Simulation summary

TiS in P63/mmc, +3% shear strain between [11-20] and [1-100] by PBEsol+DMFT => largest lasting moment of a d shell in the paramagnet 0.202 μB, largest instantaneous moment of a d shell 1.620 μB, mass enhancement of the quasiparticles 1.276
tetragonal Au3Hf2 in P4/nmm by r2SCAN meta-GGA => formation energy -0.6 eV per atom
tetragonal ErIrSi3 in I4mm by HSE06 hybrid DFT => calculated band gap 0.0 eV
rhombohedral I6InNa3 in R-3 by PET-OMAD-S (machine-learned potential) => shear modulus (Hill average) 4.45 GPa, Young's modulus (Hill average) 11.94 GPa, elastic constant C11 15.90 GPa, elastic constant C12 7.95 GPa, elastic constant C13 11.43 GPa, elastic constant C33 23.59 GPa
tetragonal SiTaTi in I4/mmm, keeping the ZrTiSi lattice by HSE03 => calculated band gap 0.0 eV
Ti3FeRh2 in P4/mmm by optB88-vdW (remark: doubtful) => density of states within about 0.2 eV of the Fermi level 0.936 states/eV per atom
orthorhombic BGa2Ir3 in Pmm2 by DFT (PBEsol) => formation energy -0.3 eV per atom
tetragonal Ba2N (dibarium nitride) in P4/nmm, keeping the Ba2O lattice by r2SCAN meta-GGA => mean distance to the nearest neighbour 2.443 Å, mean distance from the N site to its 5 nearest neighbours 2.670 Å
rhombohedral MgNi in R-3m by DFT (PBEsol) => density of states within about 0.2 eV of the Fermi level 0.753 states/eV per atom, Drude plasma energy (mean over directions) 4.695 eV, Drude plasma energy (in the basal plane) 4.559 eV, Drude plasma energy (along c) 4.958 eV, resistivity times mean free path, ρλ (mean over directions) 8.999 10⁻¹⁶ Ω m², resistivity times mean free path, ρλ (in the basal plane) 9.265 10⁻¹⁶ Ω m²
rock-salt zirconium(III) nitride in Fm-3m, under uniaxial strain of +1.5% in the [111] direction by r2SCAN meta-GGA => resistivity from phonons at 300 K (in the basal plane) 15.12 μΩ cm, resistivity from phonons at 300 K (along c) 15.16 μΩ cm, electron-phonon coupling constant λ 0.853, electrons' mean free path at 300 K 4.656 nm [experiment: unstrained ZrN (Fm-3m): electron–phonon coupling constant = 0.67; unstrained ZrN (fcc, Fm-3m): resistivity = 21 μΩ cm]
zinc-blende GeSn by TM => density of states within about 0.2 eV of the Fermi level 0.021 states/eV per atom
tetragonal AgCuZn2 in I-4m2 by DFT-LDA => calculated band gap 0.0 eV